Simulation summary

When Ag3YLa (No. 63) is calculated with r²SCAN, the density of states at the Fermi level is 0.90 per eV per atom.
When AlY6Se4 (No. 63) is calculated with r²SCAN+rVV10, the density of states at the Fermi level is 0.55 per eV per atom.